formula; space group; case; theory; remark; ¹⁷O C_Q [MHz]; Voronoi spin population of the atom [electrons]
alpha-quartz silica; P3221; aluminum substituting for silicon, charge 0, spin 1/2, about C1 symmetry, nucleus: O with 1 Si at 1.67 Å and 1 Al at 1.83 Å, with the most spin; r2SCAN on HSE06 geometries; HSE06, which gave the structure, may spread the hole too far; -8.22; 0.553
monoclinic hafnium oxide; -; gold interstitial defect, charge +2, spin 1/2, about Ci symmetry, nucleus: O with 1 Au at 2.09 Å and 3 Hf at 2.13 to 2.26 Å, 2.09 Å from the atom with the most spin, mean of 2 alike; r2SCAN on HSE06 geometries; this charge is never the stable one; -5.35; 0.136